With r²SCAN, we obtain for a (110)-oriented Ag8Ni surface [I4/mmm] (d_slab = 6.0 Å) a surface energy per unit area of 1.01 J m-2.
Calculations on a two-dimensional (2D) nanosheet of Ti2ZrTe6 [P-31m] (1-layer-thick film) with rev-vdW-DF2 (remark: doubtful: two programs disagree under rev-vdW-DF2) yield a cleaving energy of 0.37 J m-2.